Simulation summary

According to HSE06 ΔSCF on r2SCAN+rVV10 geometries, a surface Zn atom (bonded to 3 O, and to Cl of the adsorbate; 1.7 Å below the adsorbate-free surface's top heavy atom) beside intact adsorbed HfCl4 on pristine surface of amorphous InGaZnO4 (coverage 0.86 per nm²) (remark: its lab check passed, but had no case like this; one small patch, and a learned potential made the glass) has a Zn 2p3/2 BE shift from the substrate signal of 0.60 eV.

At the HSE06 ΔSCF on r2SCAN+rVV10 geometries level, a surface Zn atom (bonded to 3 O, and to O of the adsorbate; 1.4 Å below the adsorbate-free surface's top heavy atom; one of 2 alike) beside reacted acetylacetone (enol) (split into C5H7O2 (on Zn) and H (on O)) on hydroxylated wurtzite ZnO(0001) surface with 5.6 OH per nm² in bridge sites (coverage 0.92 per nm²) (remark: the slab has an unscreened polarization field; the slab's own field lowers the top's lines by roughly 0.2 eV against the substrate's; other products may be lower) shows a Zn 2p3/2 BE shift from the substrate signal of 0.22 eV.